First-principles data

At the PBE0-D3(BJ) level, the gas-phase reaction SiCl(NMe2)3 → Si(NMe2)3 + Cl shows a Si-Cl internuclear distance to the outgoing ligand in the undissociated reactant of 2.093 Å, a Σ(Wiberg-Mayer bond orders) to the leaving ligand of 0.78, a reciprocal of the compliance constant of the bond that breaks of 212 N/m, a net Bader charge on the leaving group in the reactant of -0.80 e and a vertical electronic dissociation energy (unrelaxed fragments) of 499 kJ/mol.
According to PBE0-D3(BJ), the gas-phase reaction SiCl(OMe)3 → Si(OMe)3 + Cl has a Si-Cl internuclear distance to the outgoing ligand in the undissociated reactant of 2.063 Å, a Σ(Wiberg-Mayer bond orders) to the leaving ligand of 0.82, a reciprocal of the compliance constant of the bond that breaks of 258 N/m, a net Bader charge on the leaving group in the reactant of -0.78 e and a vertical electronic dissociation energy (unrelaxed fragments) of 504 kJ/mol.
At the PBE0-D3(BJ) level, the gas-phase reaction SiCl4 → SiCl3 + Cl shows a Si-Cl internuclear distance to the outgoing ligand in the undissociated reactant of 2.022 Å, a Σ(Wiberg-Mayer bond orders) to the leaving ligand of 0.91, a reciprocal of the compliance constant of the bond that breaks of 307 N/m, a net Bader charge on the leaving group in the reactant of -0.74 e and a vertical electronic dissociation energy (unrelaxed fragments) of 450 kJ/mol.